First-principles data

1. SrMgPd$_2$Ga$_4$ in R-3m: DFT-r2SCAN R(450 nm) 41 %, R(550 nm) 49 %, R(633 nm) 56 %, R(650 nm) 56 %
2. Ba5In4 in C2/m: DFT-r2SCAN R(450 nm) 47 %, R(550 nm) 48 %, R(633 nm) 50 %, R(650 nm) 50 %